{"formula": "BiSb2S5", "sg": "Ama2", "xc": "r2SCAN+rVV10", "mean atomic volume [Å³/atom]": 25}
{"formula": "Sc2WO5", "sg": "P21/c", "xc": "DFT (r2SCAN)", "mean atomic volume [Å³/atom]": 11}
{"formula": "Al4Mo6O15", "sg": "R-3c", "xc": "r2SCAN+U", "mean atomic volume [Å³/atom]": 10}
{"formula": "Zr2Mn3Au", "sg": "P63/mmc", "xc": "DFT (r2SCAN)", "mean atomic volume [Å³/atom]": 18}
{"formula": "Cm6NiSbAs", "sg": "P-6", "xc": "DFT (r2SCAN)", "mean atomic volume [Å³/atom]": 27}
{"formula": "Fe2(S2)(SO4)2·22H2O", "sg": "P-1", "xc": "HSE06+D3", "mean atomic volume [Å³/atom]": 9}
{"formula": "CrIr2", "sg": "I4/mmm", "xc": "DFT (r2SCAN)", "mean atomic volume [Å³/atom]": 14}
{"formula": "Sr2Zn2TiN4", "sg": "C2/m", "xc": "DFT (r2SCAN)", "mean atomic volume [Å³/atom]": 15}
{"formula": "CoZrRuO6", "sg": "P2/m", "xc": "r2SCAN+U", "mean atomic volume [Å³/atom]": 11}
{"formula": "CsFeMoO5", "sg": "Pnma", "xc": "r2SCANh", "mean atomic volume [Å³/atom]": 21}
{"formula": "Cu2Se3", "sg": "Pnnm", "xc": "r2SCAN+rVV10", "mean atomic volume [Å³/atom]": 20}
{"formula": "RhNbF8", "sg": "P-1", "xc": "r2SCAN+rVV10", "mean atomic volume [Å³/atom]": 13}
{"formula": "CuIn2GeO6", "sg": "C2/m", "xc": "DFT (r2SCAN)", "mean atomic volume [Å³/atom]": 13}
{"formula": "Ba3Fe2Sc2Nb2As2N6S", "sg": "I4/mmm", "xc": "DFT (r2SCAN)", "mean atomic volume [Å³/atom]": 18}
{"formula": "TiBN2", "sg": "Pca21", "xc": "DFT (r2SCAN)", "mean atomic volume [Å³/atom]": 8}
{"formula": "Cu2Sn2O5", "sg": "P42", "xc": "r2SCAN+rVV10", "mean atomic volume [Å³/atom]": 12}
{"formula": "Ti2W10Re3Mn", "sg": "R-3m", "xc": "DFT (r2SCAN)", "mean atomic volume [Å³/atom]": 15}
{"formula": "Zr6MnSb2", "sg": "P-62m", "xc": "DFT (r2SCAN)", "mean atomic volume [Å³/atom]": 22}
{"formula": "Y2Ti3B2", "sg": "P2/m", "xc": "DFT (r2SCAN)", "mean atomic volume [Å³/atom]": 18}
{"formula": "Ru2Pd3Sb5", "sg": "I4/mmm", "xc": "r2SCAN+rVV10", "mean atomic volume [Å³/atom]": 19}
{"formula": "Sr3YFeN4", "sg": "P21/c", "xc": "DFT (r2SCAN)", "mean atomic volume [Å³/atom]": 17}
{"formula": "TaReOsAl", "sg": "F-43m", "xc": "DFT (r2SCAN)", "mean atomic volume [Å³/atom]": 15}
{"formula": "MgFe3AlZrO9", "sg": "P3c1", "xc": "DFT (r2SCAN)", "mean atomic volume [Å³/atom]": 11}
{"formula": "Ca3Co5Al2Si5", "sg": "Pmm2", "xc": "DFT (r2SCAN)", "mean atomic volume [Å³/atom]": 16}